Computed values

Cu1 Mg3 Ni2 in Cmmm / HSE06 (remark: without LO-TO splitting) / highest-frequency Γ mode without LO–TO splitting 296 cm⁻¹
C5 Si4 V1 in P3m1 / PBEsol / DOS near EF (about ±0.2 eV) 0.266 states/eV per atom / spin polarisation in the vicinity of the Fermi level -15.94 % / shear modulus (VRH average) 132.6 GPa / modulus of elasticity (Hill average) 330.0 GPa / single-crystal elastic constant C11 457.2 GPa / single-crystal elastic constant C12 119.2 GPa
Al1 Ge1 P1 S1 in P3m1 / rVV10 / single-crystal elastic constant C13 15.27 GPa / single-crystal elastic constant C33 35.61 GPa / single-crystal elastic constant C44 10.73 GPa / Poisson's ratio (Hill) 0.248
Cu1 F6 Ge1 in P-1, biaxial ε∥ = -1.5%, (001) plane / MS-B86bl / computed electronic band gap 1.0 eV
Br3 Ca3 P1 in Pm-3m / r2SCAN / static dielectric constant ε0 10
Br2 H1 K1 in R-3m, ε_[1-100] = -3.6%, uniaxial / TPSSh / average volume per atom 38 Å3/atom
GeSi2 in Imm2 / PET-MAD-S 1.6 (machine-learned potential) / average volume per atom 21 Å3/atom
barium carbide in C2/c, lattice fixed to that of SrC2 / rSCAN / computed electronic band gap 1.6 eV
B2 Ga3 N1 P4 in R3m / HSE03 / computed electronic band gap 0.2 eV
BeMg3Se4 in R3m / SOGGA / electron effective mass 0.19 m_e
As3 B2 In4 Sb3 in P3m1 / r2SCAN+SOC / DOS near EF (about ±0.4 eV) 0.116 states/eV per atom
MgScAu2 in Fm-3m / r2SCAN / λep 0.461 / electron MFP at 300 K 7.518 nm